DFT results

Compound	Symmetry	Theory	Mean distance from Nb to its 6 nearest neighbours [Å]	Mean distance from Ta to its 6 nearest neighbours [Å]
Ti2TaNbSe8	Cm, #8	PBEsol	2.561	2.551